DFT results

We ran revTPSS on Pb$_{2}$SnSeTe$_{2}$ in Imm2 (remark: doubtful: the gap is so narrow that the bands may be inverted) and found that its electron effective mass is 0.13 m0.
We ran GGA-PBE on Ga5Sb2P2As in Pm and found that its calculated band-gap energy is 0.15 eV.
We ran GGA-PBEsol on the (11$\bar{2}$0) surface plane of Mg$_{3}$ZnSe$_{4}$ in R$\bar{3}$m (t$_{film}$ = 9.6 Å) and found that its surface energy per unit area is 0.73 J/m2.
We ran PET-OMat-S (machine-learned potential) on HgCdSTe in R3m and found that its formation enthalpy is -0.33 eV per atom.
When the (010) surface plane of WGeSi in Fmm2 (t$_{film}$ = 20.9 Å) is calculated with r²SCAN (remark: doubtful: it includes the strain energy of another functional's geometry), the surface energy per unit area is 2.11 J/m2.
When a neutral vacancy ($\mathrm{V_{Ag}}$) (site 1 of 2) in Ag in C2/m (supercell size: 27 atoms) is calculated with r²SCAN, the mean outward displacement of first-shell atoms from the defect site is -0.031 angstrom and the maximum change in position of a host atom is 0.034 angstrom.
When the (100) surface plane of MnP-type RuP (t$_{film}$ = 8.2 Å) is calculated with r²SCAN, the mean density of states in a window of roughly ±0.2 eV centred on E$_{F}$ is 0.740 states/eV per atom.
We ran LAK on HfZrWN$_{3}$ in C2 and found that its mean density of states in a window of roughly ±0.4 eV centred on E$_{F}$ is 0.274 states/eV per atom.